When Ba3CaSe4 (space group Pm-3m) is calculated with evGW0@r²SCAN, the calculated bandgap energy is 3.41 eV.
When AlBN2 (space group P-4m2) (at 2.5 GPa) is calculated with hybrid DFT (HSE06), the calculated bandgap energy is 4.42 eV.
When Rb2K2BeP2 (space group R-3m) is calculated with hybrid DFT (HSE06), the calculated bandgap energy is 1.61 eV.
We ran hybrid DFT (HSE06) on MgCdZn2Se2S2 (space group C2) and found that its calculated bandgap energy is 2.71 eV.
When WVGe (space group P4/nmm) is calculated with mBEEF, the calculated bandgap energy is 0.00 eV.
When InAl2NP2 (space group Imm2) is calculated with hybrid DFT (HSE06), the calculated bandgap energy is 1.73 eV.
We ran r²SCAN+D3(BJ) on KNa2VSe4 (space group I-42m) and found that its calculated bandgap energy is 1.16 eV.
We ran DFT (LDA) on As2SSe2 (space group R-3m) (biaxial ε∥ = -2.25%, (0001) plane) and found that its calculated bandgap energy is 0.46 eV. As measured, unstrained As2SSe2 (amorphous) has an optical gap of 1.62 eV (298 K, glass; edge at 15% transmission, 0.178 cm thick (absorption about 8 cm-1), optical transmission).
When Ta3In (space group Pm-3n) (at 6 GPa) is calculated with DFT-PBEsol, the calculated bandgap energy is 0.00 eV.
We ran AM05 on MnFe2Si (space group Fm-3m) (+1.5% uniaxial strain along [001]) and found that its calculated bandgap energy is 0.00 eV.
When YSc2GaN4 (space group Cmmm) (biaxial ε∥ = -1.6%, (001) plane) is calculated with r²SCANh, the calculated bandgap energy is 1.42 eV.
We ran hybrid DFT (HSE06) on Ca3BAsO3 (space group P6_3/mmc) and found that its calculated bandgap energy is 3.05 eV.